{"formula": "Li16Hf8WMo7O48", "sg": "P1", "xc": "r²SCAN+U", "computed band gap [eV]": 3.68}
{"formula": "cubic Al2ReTi", "sg": "Fm-3m, no. 225", "xc": "r2SCAN meta-GGA", "computed band gap [eV]": 0.00}
{"formula": "rhombohedral AcCsS2", "sg": "R-3m, no. 166", "xc": "HSE06 hybrid DFT", "computed band gap [eV]": 3.57}
{"formula": "Ca4MgAl10C10", "sg": "C2/m", "xc": "r2SCAN meta-GGA", "computed band gap [eV]": 1.36}
{"formula": "triclinic ReHg2O5", "sg": "P-1, no. 2", "xc": "r2SCAN meta-GGA", "computed band gap [eV]": 2.25}
{"formula": "Ga2OF4", "sg": "P21/c", "xc": "HSE06 hybrid DFT", "computed band gap [eV]": 4.99}
{"formula": "orthorhombic Nb4CaNa2O8", "sg": "Cmce, no. 64", "xc": "HSE06 hybrid DFT", "computed band gap [eV]": 2.21}
{"formula": "tetragonal ZnCd2HgSe4", "sg": "P-42m, no. 111", "xc": "HSE06 hybrid DFT", "computed band gap [eV]": 1.18}
{"formula": "monoclinic ScYTe2Se2", "sg": "P2_1/c, no. 14", "xc": "HSE06 hybrid DFT", "computed band gap [eV]": 1.01}
{"formula": "hexagonal OsMoB3", "sg": "P6_3mc, no. 186", "xc": "r2SCAN meta-GGA", "computed band gap [eV]": 0.00}
{"formula": "rhombohedral CoNiO3", "sg": "R-3, no. 148", "xc": "r²SCAN+U", "computed band gap [eV]": 0.00}
{"formula": "rhombohedral Re12Tl3Rb6Cs3Te29Se", "sg": "R3, no. 146", "xc": "HSE06 hybrid DFT", "computed band gap [eV]": 1.65}
{"formula": "orthorhombic Ta7HfSbTeO25", "sg": "Amm2, no. 38", "xc": "HSE06 hybrid DFT", "computed band gap [eV]": 1.27}
{"formula": "HfPtSi", "sg": "F-43m", "xc": "r2SCAN meta-GGA", "computed band gap [eV]": 1.45}
{"formula": "Li2Ni5TiO8", "sg": "Immm", "xc": "r2SCAN meta-GGA", "computed band gap [eV]": 1.73}
{"formula": "LuScTe2", "sg": "P-3m1", "xc": "r2SCAN meta-GGA", "computed band gap [eV]": 0.00}
{"formula": "monoclinic B4O3N2", "sg": "P2_1/m, no. 11", "xc": "HSE06 hybrid DFT", "computed band gap [eV]": 6.26}
{"formula": "monoclinic CoFe2P6", "sg": "P2/m, no. 10", "xc": "r2SCAN meta-GGA", "computed band gap [eV]": 0.00}
{"formula": "rhombohedral GaInSe3", "sg": "R3m, no. 160", "xc": "evGW0", "computed band gap [eV]": 1.57}
{"formula": "rhombohedral GeP3", "sg": "R-3m, no. 166", "xc": "r²SCAN+rVV10", "computed band gap [eV]": 0.00}
{"formula": "Sc3InN2", "sg": "P63/mmc", "xc": "r2SCAN meta-GGA", "computed band gap [eV]": 0.00}
{"formula": "monoclinic NbAlO4", "sg": "C2/m, no. 12", "xc": "HSE06 hybrid DFT", "computed band gap [eV]": 5.12}
{"formula": "orthorhombic Ga3AgAs2S2", "sg": "Pmc2_1, no. 26", "xc": "HSE06 hybrid DFT", "computed band gap [eV]": 1.32}
{"formula": "tetragonal SnIn3Cu2", "sg": "P4/nmm, no. 129", "xc": "r2SCAN meta-GGA", "computed band gap [eV]": 0.00}